Computed values

asymmetric 33.6° grain boundary (-2 -13 5)/(-3 -3 2) (Σ33) in CsCl-type IrAl / r2SCAN + Landauer transport (remark: this method missed its lab check on pure metals' clean boundaries; a lower structure may exist; a form of nearly equal energy has another resistance; may not be converged) / specific resistance: 8.80 fΩ m² / mean electron reflection probability (incident from the (-2 -13 5) grain): 73.6 % / mean electron reflection probability (incident from the (-3 -3 2) grain): 72.6 % / Landauer conductance per area: 0.08312 ×10¹⁵ S/m²
Gd- and F-doped o-ZrO$_{2}$ (Pca2₁), Gd on 6.25% of cation sites and F on 3.12% of anion sites, at zero stress, single quasirandom Zr$_{30}$Gd$_{2}$O$_{62}$F$_{2}$ supercell without domain walls, tensor axes: 1 long axis, 3 along P (P = 0 in fluorite) / HSE06 (remark: not checked against measurements) / piezoelectric constant e33: -1.32 C/m² / piezoelectric constant e31: -1.93 C/m² / piezoelectric constant e32: -1.65 C/m² / piezoelectric constant e15: -0.31 C/m² / piezoelectric constant e24: 0.67 C/m²
reaction CH$_{2}$CC* + O* → CHCC* + OH* on the Rh(211) surface / r2SCAN+rVV10//rev-vdW-DF2 (remark: not checked against measurements; the slab's lower magnetic state isn't used) / reaction energy (each species adsorbed separately): 0.11 eV
amorphous SiO$_{2}$ surface with an OH density of 4.1 nm⁻², reaction [C2H3O2]* + HfI4 → I* + [C2H3O2]HfI3 at a full inhibitor layer of acetic acid (bound by AcOH + OH* → C2H3O2* + H2O; 3.4 per nm²), less one molecule per cell,, surface cell area 1.45 nm² / r2SCAN+rVV10 (remark: one patch of a glass that a learned potential made; the slab has a lower form) / reacting Hf-O distance at the transition state: 2.36 Å / reacting I-Si distance at the transition state: 3.42 Å / reacting Hf-I distance at the transition state: 2.82 Å / reacting O-Si distance at the transition state: 1.91 Å
a free-standing (-111) film of 6 cation layers cut from monoclinic (P21/c) HfO2, bare, doped with 2 Nd for Hf and 1 O vacancy per 44 Å² cell, dopants in the middle layers / one-shot HSE06 on r2SCAN+rVV10 orbitals and geometries (remark: not checked against measurements; the k-mesh can miss a band edge; 4f levels left out) / ionisation energy (face with the higher vacuum level): 7.58 eV / ionisation energy (face with the lower vacuum level): 7.14 eV / electron affinity (face with the higher vacuum level): 2.82 eV / electron affinity (face with the lower vacuum level): 2.38 eV / theoretical band gap (counting any surface states): 4.76 eV
amorphous Ga2O3, Ga atom (with a share of the trapped electrons; neighbours O at 1.91, 1.93 and 1.95 Å; nearest metal Ga at 2.45 Å; 1.14 Å from the defect) at an O vacancy holding one H (charge -1; as H on metal; the missing O was bonded to 3 Ga; nearest metals Ga at 1.1 Å, Ga at 1.6 Å, Ga at 2.5 Å, Ga at 3.1 Å and Ga at 3.4 Å) / HSE06 ΔSCF on r2SCAN geometries (remark: not checked against measurements; a learned potential made the glass; metals trap two of the electrons, and in HSE06 such forms are almost never as stable as charge +1; without the cell's charged background, about 0.2 eV higher per unit of positive charge) / core-level Ga 2p binding-energy shift (relative to its element's mean in the defect-free film): -0.12 eV
the gas-phase oxidative addition Ru(tmm)(CO)2 + SiH4 → RuH(SiH3)(tmm)(CO)2, tmm: trimethylenemethane / ωB97X-D3(BJ) (remark: a species has a lower, rearranged form; the bond is only partly broken in the product) / Si-H distance (broken bond, in the product): 1.70 Å / Si-H Mayer bond order (broken bond, in the product): 0.50 / Ru-Si distance (new bond in the product): 2.51 Å / Ru-Si Mayer bond order (new bond in the product): 0.55 / Ru-H distance (new bond in the product): 1.65 Å / Ru-H Mayer bond order (new bond in the product): 0.43
Ru (P6$_{3}$/mmc), P–vacancy complex, exposed to P2 gas at 1 bar, equilibrium vacancy population, compound formation suppressed / RPBE on rescaled r2SCAN geometries (remark: not checked against measurements) / log10 of the solubility in P atoms per host atom (800 °C): -2.0